Simulation summary

Crystal	Symmetry	System	Method	Remark	Result
Ga2 Ni12 Ta1 W1	I4/mmm, no. 139	-	SevenNet-0 (machine-learned potential)	-	B$_0$ 207 GPa
Ca1 Cu1 O2	Cmcm, no. 63	(001) surface, slab thickness = 7.7 Å	HSE12s	doubtful: this k-mesh is coarse for a metal	electron affinity χ 3.69 eV
Cu3Au-type NbIr$_3$	-	-	LDA	-	average DOS within approximately ±0.4 eV of the Fermi level 0.424 states/eV per atom
K1 Se2 V1	P6$_3$/mmc, no. 194	(11$\bar{2}$0) surface, slab thickness = 3.5 Å	HSE06	doubtful: the cells may differ in a second way, such as a distortion that only some of them made, so their differences needn't come from the stated change	ionisation energy 4.55 eV
Ca6 O8 Sn1	Fm$\bar{3}$m, no. 225	P$_{\mathrm{O}}$ (6-fold site), 1 out of 16	r2SCAN	-	substitution energy E$_{sub}$ 8.27 eV
Ga1 In1 S1 Se2	R3m, no. 160	freestanding sheet, N = 3 layers	rev-vdW-DF2	doubtful	vacuum work function 3.91 eV
C2 La2 N4 O1	C2/c, no. 15	Sr$_{\mathrm{La}}$, 1 out of 8	N12	-	substitution energy E$_{sub}$ 3.14 eV
Cu1 Mg3 Pt1 Y3 Zn1	P3, no. 143	-	PBEsol	-	average DOS within approximately ±0.4 eV of the Fermi level 0.778 states/eV per atom